1. SrNiP6 in C2/m: PBEsol density of states within about 0.2 eV of the Fermi level 0.090 states/eV per atom